- dissociation of adsorbed MoOBr$_{3}$ into adsorbed MoOBr$_{2}$ and Br on Mo/N-terminated β-Mo$_{2}$N(001): rev-vdW-DF2 Mo-Br separation at the saddle point for the dissociating bond 3.38 Å, ν‡ (magnitude of the imaginary frequency, fixed slab) 54 cm⁻¹, Q$_{ads}$^TS (Bader, net) -1.31 e, ΔZPE‡ (forward) -0.01 eV
- the reaction MoBr2* → MoBr* + Br* on Mo(321): rev-vdW-DF2 Mo-Br separation at the saddle point for the dissociating bond 2.96 Å, ν‡ (magnitude of the imaginary frequency, fixed slab) 32 cm⁻¹, Q$_{ads}$^TS (Bader, net) -0.90 e, ΔZPE‡ (forward) -0.01 eV